Calculated properties

## clean (0001) facet of Ru, tris(dimethylamino)silane adsorbed on a full inhibitor layer of butanethiol (bound by BuSH → C4H9S* + ½ H2; 5.7 per nm²), less one molecule per cell,, 1.57 nm² cell
r2SCAN+rVV10 results
nearest molecule-to-inhibitor H-H distance: 2.15 Å
z(Si, precursor) − z(top heavy atom, undisturbed layer): 1.8 Å
sum of the Bader net atomic charges over the adsorbed molecule: 0.00 e

## clean (111) facet of Cu, bis(ethylcyclopentadienyl)ruthenium adsorbed on a full inhibitor layer of p-toluidine (bound by toluidine → C7H8N* + ½ H2; 4.0 per nm²), less one molecule per cell,, 1.48 nm² cell
r2SCAN+rVV10 results
nearest molecule-to-inhibitor H-H distance: 2.13 Å
z(Ru, precursor) − z(top heavy atom, undisturbed layer): 0.9 Å
sum of the Bader net atomic charges over the adsorbed molecule: 0.00 e